{"compound": "InGaZnO4 in the amorphous state", "system": "O atom (neighbours Ga at 1.91 Å (which has 4 O), Ga at 1.94 Å (4 O), In at 2.20 Å (5 O), Zn at 2.24 Å (4 O); 3.59 Å from the defect) at an O vacancy (charge 0; the missing O was bonded to 1 In, 1 Ga and 2 Zn; nearest metals Ga at 1.7 Å, Zn at 1.8 Å, Zn at 2.3 Å, In at 2.4 Å and Zn at 3.2 Å)", "method": "LAK with a full core hole on r2SCAN geometries", "remark": "such values missed their lab check; a learned potential made the glass", "oxygen K-edge absorption threshold shift ΔE relative to the same atom in the absence of the defect [eV]": 0.30, "ΔE_centroid (O K-edge XAS, relative to the same atom without the defect) [eV]": -0.16}
{"compound": "alpha-quartz SiO2", "space_group": "P3_221", "system": "B–Al complex (B_Si–Al_Si), charge -1, C1 symmetry, local vibrational mode: the only one, in a phonon gap", "method": "r2SCAN", "remark": "its lab check passed, but had no case like this; may lie within the host's longitudinal optical band", "harmonic vibrational frequency [1/cm]": 908, "harmonic LVM frequency for ¹⁰B instead of ¹¹B at the defect B site [1/cm]": 928, "harmonic frequency with ³⁰Si replacing ²⁸Si at a nearby Si site [1/cm]": 902}